Calculated properties

Within r²SCAN, Ca4Cu5P6 (Cmcm) is found to have a Ca-3d N(EF) per eV per Ca atom of 0.19, a Cu-3d N(EF) per eV per Cu atom of 0.29 and a P-3p N(EF) per eV per P atom of 0.54.
Sc2Zr3Al3 (No. 6) was studied in r²SCAN, where its closest Zr–Al contact distance equals 2.88 angstrom, its dNN(Zr–Zr) equals 2.89 angstrom and its closest Sc–Al contact distance equals 2.90 angstrom.